formula; system; theory; remark; result
clean (110) facet of W; "reaction [C2H3O2]* + HfCp2Me2 → Me* + [C2H3O2]Hf(C5H5)2Me* (HfCp2Me2 = bis(cyclopentadienyl)dimethylhafnium) at a full inhibitor layer of acetic acid (bound by AcOH → C2H3O2* + ½ H2; 7.4 per nm²), cell footprint 1.48 nm², gas pressure set to 10 Pa"; transition-state theory on rev-vdW-DF2//r2SCAN+rVV10; "not checked against measurements; from a constrained structure, not a true saddle; the final products' energy is unknown; with estimated vibrations"; "common logarithm of the net per-site reaction rate in s⁻¹ at 150 °C, competition from other reactions ignored -85.7; common logarithm of the net per-site reaction rate in s⁻¹ at 250 °C, competition from other reactions ignored -70.1; common logarithm of the net per-site reaction rate in s⁻¹ at 350 °C, competition from other reactions ignored -59.5"
hydroxylated m-ZrO2(-111) with 4.5 × 10¹⁴ bridging OH/cm²; reaction O-H* + MoOCl4 → O-MoOCl3* + HCl, cell footprint 1.33 nm², gas pressure set to 10 Pa; transition-state theory on rev-vdW-DF2//r2SCAN+rVV10; "this method missed its lab check on sticking probabilities; a lower path may exist; includes a rearrangement of the surface; the adsorbed product is no minimum"; "common logarithm of the net per-site reaction rate in s⁻¹ at 150 °C, competition from other reactions ignored 4.2; common logarithm of the net per-site reaction rate in s⁻¹ at 250 °C, competition from other reactions ignored 4.2; common logarithm of the net per-site reaction rate in s⁻¹ at 350 °C, competition from other reactions ignored 4.1; common logarithm of the net per-site reaction rate in s⁻¹ at 450 °C, competition from other reactions ignored 4.1"